| Formula | Symmetry | System | Functional | Calculated energy band gap [eV] |
|---|---|---|---|---|
| LaAsO3 | R3m | on the lattice of LuAsO3 | DFT-LDA | 2.97 |
| La4RuAu3 | Pmm2 | - | HSEsol | 0.00 |
| LaGdH2I4 | C2/m | - | HSE06+D3(BJ) | 3.54 |
| InGa3P3Sb | P3m1, #156 | - | SOGGA | 0.00 |